Computed values

## Si3Ge on Si at +1.5% strain, with Al–P pairs
VASP (PBE) results
remark: positive if it keeps its carrier in the second material
valence band offset: 0.563 eV
ΔE<sub>CB</sub>: -0.529 eV

## AlSb/GaInPSb heterostructure with a cation-first interface and +0% strain in GaInPSb
HSE06 with PBE spin-orbit shift and PBE potential alignment results
remark: positive if it keeps its carrier in the second material
valence band offset: -0.0115 eV
ΔE<sub>CB</sub>: 0.897 eV

## Ge<sub>7</sub>Sn on germanium strained by +0.7%
VASP (PBE) results
remark: positive if it keeps its carrier in the second material
valence band offset: -0.146 eV
ΔE<sub>CB</sub>: -0.175 eV

## GaAs on −1.5%-strained Ga<sub>3</sub>InAs<sub>3</sub>Sb (anion first, with Al–P pairs)
VASP (LAK) results
remark: positive if it keeps its carrier in the second material
valence band offset: 0.256 eV
ΔE<sub>CB</sub>: 0.268 eV

## Si on −1% strained GaAs with a cation-first interface
VASP (PBE) results
remark: positive if it keeps its carrier in the second material
valence band offset: -0.304 eV
ΔE<sub>CB</sub>: -0.0499 eV

## AlSb/Ga<sub>3</sub>InAs<sub>4</sub> heterostructure with a cation-first interface and +0% strain in Ga<sub>3</sub>InAs<sub>4</sub>
Our DFT code (LDA) results
remark: positive if it keeps its carrier in the second material
valence band offset: -0.570 eV
ΔE<sub>CB</sub>: 1.07 eV

## SiGe-on-Ge<sub>7</sub>Sn heterojunction (strain −2%, Si–Si pairs present)
Our DFT code (r²SCAN) results
remark: positive if it keeps its carrier in the second material
valence band offset: 0.357 eV
ΔE<sub>CB</sub>: 0.191 eV

## GaIn3PAs3 on Ga2AsSb at −1% strain, cation first
HSE06 with PBE spin-orbit shift and PBE potential alignment results
remark: positive if it keeps its carrier in the second material
valence band offset: 0.443 eV
ΔE<sub>CB</sub>: -0.192 eV

## GaInP2 on Ga3InAs4 at +0% strain, cation first
Our DFT code (r²SCAN) results
remark: positive if it keeps its carrier in the second material
valence band offset: 0.174 eV
ΔE<sub>CB</sub>: 0.539 eV

## CdS on Ga3InAs4 at +0% strain, anion first
Our DFT code (r²SCAN) results
remark: positive if it keeps its carrier in the second material
valence band offset: 0.808 eV
ΔE<sub>CB</sub>: 0.279 eV

## Ga<sub>2</sub>In<sub>2</sub>AsSb<sub>3</sub>/InAs heterostructure with a cation-first interface and −0.5% strain in InAs
HSE06 with PBE spin-orbit shift and PBE potential alignment results
remark: positive if it keeps its carrier in the second material
valence band offset: -0.554 eV
ΔE<sub>CB</sub>: 0.377 eV

## MgZnCd2Se4 on GaInAs2 at +0.25% strain, cation first
VASP (PBE) results
remark: positive if it keeps its carrier in the second material
valence band offset: 1.30 eV

## AlSb on GaSb at +0% strain, cation first, with Ge–Ge pairs
Our DFT code (r²SCAN) results
remark: positive if it keeps its carrier in the second material
valence band offset: 0.736 eV
ΔE<sub>CB</sub>: 0.213 eV

## ZnCd<sub>3</sub>S<sub>2</sub>Te<sub>2</sub>/GaSb heterostructure with a cation-first interface and +0% strain in GaSb
VASP (PBE) results
remark: positive if it keeps its carrier in the second material
valence band offset: 1.04 eV
ΔE<sub>CB</sub>: -0.493 eV

## AlGaP<sub>2</sub>/Ga<sub>2</sub>PAs heterostructure with a cation-first interface and +0% strain in Ga<sub>2</sub>PAs
Our DFT code (PBE) results
remark: positive if it keeps its carrier in the second material
valence band offset: 0.436 eV
ΔE<sub>CB</sub>: -0.0816 eV

## anion-first Al<sub>3</sub>GaP<sub>4</sub>/GaP interface with GaP under +1.9% strain
HSE06 with PBE spin-orbit shift and PBE potential alignment results
remark: positive if it keeps its carrier in the second material
valence band offset: 0.446 eV
ΔE<sub>CB</sub>: -0.264 eV